DFT results

| Compound | Space group | Case | Theory | Remark | Result |
|---|---|---|---|---|---|
| VSn$_2$O$_6$ | C2/m | - | LDA+U | - | hole effective mass (harmonic mean over directions) 1.828 m0; largest local spin magnetic moment μ$_{spin}$ 1.026 μB |
| HfTi$_2$VSi$_8$ | P1 | neutral silicon monovacancy (next to 2 Hf, 2 Si and 4 Ti), calculated in a cell of 36 atoms | r2SCAN+SOC | - | density of states within about 0.4 eV of the Fermi energy 0.322 states/eV per atom |
| Ba$_2$SH$_2$ | P-3m1 | substitutional arsenic on the sulfur site, 1 out of 6 | r²SCAN | doubtful: two programs disagree under PBEsol | largest local spin magnetic moment μ$_{spin}$ 0.344 μB |
| La$_3$Li$_3$Bi$_3$Sb | Cc | - | MACE-MPA-0 (machine-learned potential) | - | E$_{form}$ -0.77 eV per atom |